We ran LAK on CsKSn2I6 (space group P4/mmm) (2 + 2 superlattice) (remark: doubtful: it includes the strain energy of another functional's geometry) and found that its formation energy is -1.1 eV/atom.